DFT results

With MACE-MPA-0 (machine-learned potential), we obtain for Mg2Sc2Pd3Pt9 [I4/mmm] a shear modulus (Hill average) of 67.58 GPa, a Young's modulus (Hill average) of 177.9 GPa, a highest zone-centre vibration of the computed cell of 250.5 cm⁻¹, an energy of mixing from MgScPd6 and MgScPt6 in the P4/mmm structure of -8.382 meV/atom, a Poisson's ratio (Hill average) of 0.316 and a longitudinal speed of sound in a polycrystal of 4.177 km/s.
With DFT-PBEsol, we obtain for MgSnCoF6 [P312] a formation energy of -2.43 eV/atom.